Calculated properties

With HSE06 on r2SCAN geometries, we obtain for InSb (F-43m) with Be replacing 6.25% of the In atoms (9.0×10²⁰ cm⁻³) (neutral dopants in a periodic supercell, lattice constants fixed at the undoped r2SCAN+rVV10 values, without SOC) (remark: this method missed its lab check) a Burstein–Moss shift ΔE_BM (undoped host, rigid bands, same hole concentration) of 0.608 eV, a rigid-band m*_opt of the dopant-free host at matched hole concentration of 0.393 m_e and an unscreened plasma energy of the undoped host in the rigid-band approximation at the same hole concentration of 1.78 eV.

Calculations on bulk GaSb (F-43m) in which Ge substitutes for 6.25% of the Ga (N_Ge = 1.1×10²¹ cm⁻³) (neutral dopants in a periodic supercell, lattice constants fixed at the undoped r2SCAN+rVV10 values, without SOC) with HSE06 on r2SCAN geometries (remark: this method missed its lab check) yield a rigid-band blue shift of the absorption edge of the undoped host at the same electron density of 0.681 eV, a m*_e,opt of the undoped host in the RBA at matched carrier density of 0.203 m_e and an unscreened plasma energy of the undoped host in the rigid-band approximation at the same electron concentration of 2.73 eV.

Calculations on heavily Si-doped GaAlAs2 (P-4m2) with 1.56% substitution on the As sublattice (3.4×10²⁰ cm⁻³) (ordered alloy, periodic dopants in charge state q = 0, undoped lattice parameters from r2SCAN, w/o SOC) with LAK on r2SCAN geometries (remark: the same calculation in HSE06 missed its lab check) yield a doping-induced increase in optical bandgap of 0.091 eV, a m*_opt (holes) of 0.517 m_e and a bare free-carrier plasmon energy of 0.955 eV.

Calculations on SnO2 (P42/mnm) with As on 2.08% of the Sn sites (5.7×10²⁰ cm⁻³) (periodic array of neutral dopants, at the undoped r2SCAN lattice, no spin-orbit coupling) with r2SCAN (remark: the same calculation in HSE06 missed its lab check) yield a rigid-band blue shift of the absorption edge of the undoped host at the same electron density of 1.027 eV, a m*_e,opt of the undoped host in the RBA at matched carrier density of 0.344 m_e and an unscreened plasma energy of the undoped host in the rigid-band approximation at the same electron concentration of 1.52 eV.

Calculations on I_S-doped wurtzite CdS (P63mc, 6.25% of S sites, 1.2×10²¹ cm⁻³) (neutral dopants in a periodic supercell, lattice constants fixed at the undoped r2SCAN+rVV10 values, without SOC) with r2SCAN (remark: the same calculation in HSE06 missed its lab check) yield a rigid-band blue shift of the absorption edge of the undoped host at the same electron density of 1.576 eV, a m*_e,opt of the undoped host in the RBA at matched carrier density of 0.508 m_e and an unscreened plasma energy of the undoped host in the rigid-band approximation at the same electron concentration of 1.84 eV.

With r2SCAN, we obtain for CdTe (F-43m) with Cl replacing 6.25% of the Te atoms (9.0×10²⁰ cm⁻³) (neutral dopants in a periodic supercell, lattice constants fixed at the undoped r2SCAN+rVV10 values, without SOC) (remark: the same calculation in HSE06 missed its lab check; the sampled k-points may miss some valleys) an optical gap widening in a charged cell of the undoped host with as many extra electrons and a uniform positive background of 1.258 eV, a m*_opt (undoped host + jellium, same electron concentration) of 0.367 m_e and a bare plasma energy of the jellium-doped host at the same electron density of 1.84 eV.

With r2SCAN, we obtain for Pmc2₁ MgZnO2 with an In-for-Mg substitution level of 3.12% (6.6×10²⁰ cm⁻³) (ordered alloy, periodic dopants in charge state q = 0, undoped lattice parameters from r2SCAN, w/o SOC) (remark: the same calculation in HSE06 missed its lab check) a rigid-band blue shift of the absorption edge of the undoped host at the same electron density of 0.760 eV, a m*_e,opt of the undoped host in the RBA at matched carrier density of 0.439 m_e and an unscreened plasma energy of the undoped host in the rigid-band approximation at the same electron concentration of 1.44 eV.